Calculated properties

- C vacancy near the interface of a SiO2 layer on 4H-SiC(1-100), 0.2 Å into the 4H-SiC from interface 2, at a site bonded to 1 O + 3 Si: hybrid DFT (HSE06) (remark: one site in one model; one charge is only metastable; the defect moves or rebonds away from this site; includes a wider rearrangement of the stack; this method missed its lab check; includes rebonding) vertical transition level for charge -1 to 0 above the VBM of 4H-SiC 2.74 eV, ionic relaxation energy in charge state 0 after a vertical transition from charge state -1 1.32 eV, ΔQ = (Σ m_i ΔR_i²)^½ between charge states 0 and -1 5.6 amu^½ Å